DFT results

## Sc2SbTe (R-3m, rhombohedral), spin-orbit: if heavy
the Boltzmann equation for a metal (on r²SCAN's electron-phonon coupling, with PBEsol's spin-orbit correction) results
phonon contribution to the electrical resistivity at 300 K: 24.60 micro-ohm cm
electrical resistivity due to phonon scattering at 300 K in the direction of highest conductivity (r²SCAN plus any spin-orbit coupling correction): 23.43 micro-ohm cm
maximum-to-minimum directional resistivity ratio from r2SCAN with any spin-orbit coupling correction: 1.17
electron MFP at 300 K (r²SCAN, incl. SOC correction if any): 7.1 nm
τ_Drude (300 K, r2SCAN, SOC-corrected where applicable): 12.1 fs
ρ(300 K) for 8 nm × 8 nm wire (r2SCAN, SOC-corrected where applicable): 45.0 micro-ohm cm

## Sc4CN3 (Pm-3m)
G₀W₀@r²SCAN results
hot-electron lifetime at 2 eV (G0W0): 9.6 fs
G0W0 electron inelastic mean free path at 2 eV: 7.0 nm
G0W0 electron inelastic mean free path at 5 eV: 1.7 nm
hot-hole lifetime at 2 eV (G0W0): 3.6 fs
hot-hole inelastic mean free path λh at 2 eV from one-shot GW: 0.8 nm

## Nb10C7 (C2/m, monoclinic)
r2SCAN meta-GGA results
total magnetic moment per atom: 0.0 μ_B/atom

## wurtzite BAs (P63mc, hexagonal), (11-20) slab
r2SCAN meta-GGA results
surface energy: 1.3 J m⁻²

## LiSi3As3 (Pnma)
r²SCAN+rVV10 results
volumetric mass density: 3.25 g/cm^3
formation energy with respect to competing phases: 19 meV/atom
crystal binding energy relative to isolated atoms: 3.84 eV/atom

## Mg6Pd3Sn (P4/mmm), (001) surface
r2SCAN meta-GGA results
surface energy: 0.6 J m⁻²

## CuHgCdInTe4 (I-4, tetragonal), temperature: 600, bands: hse06, carriers: holes, doping: 19
r²SCAN's bands fitted to HSE06's (with spin-orbit coupling) results
band-gap energy of the bands employed, from HSE06 with spin-orbit coupling (SOC): 0.56 eV

## Mg2TiB6 (P6/mmm, hexagonal)
r2SCAN meta-GGA results
volumetric mass density: 3.23 g/cm^3
formation energy with respect to competing phases: 5 meV/atom
crystal binding energy relative to isolated atoms: 5.52 eV/atom
total DOS at the Fermi energy: 0.15 per eV per atom

## TaNbSi4P8 (Pm, monoclinic)
r²SCAN+D4 results
volume per atom: 19 Å^3/atom

## RhO2 (I4/m, tetragonal)
DFT (PBEsol) results
theoretical energy band gap: 0.0 eV

## CuCdAuSiTe4 (I-4, tetragonal), temperature: 300
DFT (PBEsol) results
remark: without scattering by electrons
largest principal value of the PBEsol BTE lattice thermal conductivity tensor at 300 K: 1.24 W/mK
average lattice thermal conductivity of the isotopically pure crystal at 300 K (BTE, PBEsol): 1.24 W/mK
phonon thermal conductivity in the a direction at 300 K from the BTE with PBEsol force constants: 1.22 W/mK
BTE-calculated LTC parallel to the b axis at 300 K using the PBEsol functional: 1.22 W/mK
κL along the c axis at 300 K from the phonon BTE with PBEsol: 1.24 W/mK

## Rb2CdGe (Cmcm, orthorhombic)
r2SCAN meta-GGA results
theoretical energy band gap: 0.4 eV

## NiAs-type TiSe
r²SCAN+D4 results
bulk modulus B: 83 GPa

## Al2PON3 (P21/m, monoclinic), temperature: 300, grain: 20
r2SCAN meta-GGA results
phonon thermal conductivity κph in the direction where it is highest, from the Boltzmann equation with r2SCAN at 300 K: 132.91 W/mK
isotopically pure average lattice thermal conductivity at 300 K (r2SCAN, BTE): 80.57 W/mK
r2SCAN BTE 4ph share of heat-carrying phonon scattering at T = 300 K: 3.1 %
r2SCAN BTE mean free path Λ50 at 50% thermal conductivity accumulation at 300 K: 121.1 nm
r2SCAN phonon thermal conductivity in the a direction at 300 K from Boltzmann transport theory: 54.16 W/mK
lattice thermal cond. κ_latt ∥ b (T = 300 K, r2SCAN, Boltzmann eq.): 132.91 W/mK

## CdSbP (P4122, tetragonal)
HSE06 hybrid DFT results
theoretical minimum direct band gap: 0.78 eV

## RbBiF4 (Pnma, orthorhombic), (114) slab
r2SCAN meta-GGA results
surface energy: 0.4 J m⁻²

## BaLaMgTaO6 (P21, monoclinic)
r2SCAN meta-GGA results
theoretical energy band gap: 4.5 eV

## Ca2Ga2O5 (Pbca, orthorhombic)
HSE06 hybrid DFT results
theoretical minimum direct band gap: 4.91 eV
volumetric mass density: 4.32 g/cm^3
formation energy with respect to competing phases: 13 meV/atom

## BeCr2S4 (Fd-3m, cubic)
r2SCAN meta-GGA results
max. atomic moment: 2.66 μ_B
magnetisation μ0M: 0.00 T
FM stabilisation energy against the most favourable competing order: -27 meV per magnetic atom

## Ti2Ta3Ge3 (P63/mcm, hexagonal)
r2SCAN meta-GGA results
volumetric mass density: 11.07 g/cm^3
formation energy with respect to competing phases: 31 meV/atom
crystal binding energy relative to isolated atoms: 6.10 eV/atom
total DOS at the Fermi energy: 0.87 per eV per atom

## TiWAs2 (P-6m2)
DFT (PBEsol) results
volumetric mass density: 9.88 g/cm^3
formation energy with respect to competing phases: 40 meV/atom
total DOS at the Fermi energy: 0.15 per eV per atom

## Cu4Au5Al (P4/m)
r2SCAN meta-GGA results
RMS Fermi velocity vF,rms: 10.77 10⁵ m/s
plasma frequency along the a axis: 7.77 eV
plasma energy along the b direction: 7.77 eV
c-axis plasma frequency: 7.65 eV

## Hf3H8 (R-3m, rhombohedral), spin-orbit: if heavy
Eliashberg theory (on r²SCAN's linear response, with PBEsol's spin-orbit correction) results
isotropic Eliashberg Tc: 0.8 K
anisotropic Eliashberg Tc with the r2SCAN functional (incl. SOC correction, if any): 3.2 K
electron-phonon coupling constant λ: 0.49
r2SCAN logarithmically averaged phonon energy ħω_log, with the spin-orbit coupling correction if any: 18.8 meV
r2SCAN electronic specific heat coefficient γ, including any spin-orbit correction: 7.60 mJ/(mol K²)
London magnetic penetration depth of the defect-free crystal (r2SCAN plus any SOC correction): 73 nm

## Ca3Al2Ge2 (Immm, orthorhombic)
r2SCAN meta-GGA results
enthalpy of formation: -0.6 eV/atom